Simulation summary

optB86b-vdW predicts that yttrium titanium germanide (YTiGe₃) (P6₃/mmc) has a ΔE_f of -0.64 eV per atom.